Computed values

rutile TiO₂ [P4₂/mnm], rhodium on the titanium site (RhTi), charge +2, spin 3/2, about C2 symmetry, nucleus: Rh with 6 O at 1.82 to 1.97 Å, part of the defect and with the most spin
functional: PBEsol on HSE06 geometries
remark: transition-metal guests' couplings missed their lab check; the ground state is unsure; the orbital term is left out, and may be large
isotropic hyperfine constant a_iso of rhodium-103: 20.0 MHz
anisotropic ¹⁰³Rh hyperfine constant b (A∥ = a + 2b): 0.76 MHz

zinc-blende GaSb [F-43m], Bi on Ga's site, with the pure elements as reservoirs
functional: HSE
remark: an unsure finite-size correction; not checked against measurements
midgap formation energy: 2.11 eV
preferred defect charge q with the electron chemical potential at mid-gap: 1 e
energy of formation for net charge +2 with the electron chemical potential at the VBM: 1.59 eV
energy of formation for net charge +1 with the electron chemical potential at the VBM: 1.67 eV
energy of formation for net charge 0 with the electron chemical potential at the VBM: 2.17 eV

an O vacancy with 2 N in place of 2 O beside it near the interface of Al2O3 on Si(001), 0.2 Å into the amorphous Al2O3 from interface 1, the upper (001) face of Si against Al2O3
functional: r²SCAN
remark: one site in one model; one charge is only metastable; its rebonding leaves an atom further out short of a bond; the same calculation in HSE06 missed its lab check
thermodynamic charge-state transition energy (+2/+1) from the top of the silicon valence band: -0.08 eV

PtAl [P213], rearranged defect that replaces one Al with N
functional: RPBE
remark: not checked against measurements
formation energy relative to that of interstitial N next to a vacancy of Al: -0.38 eV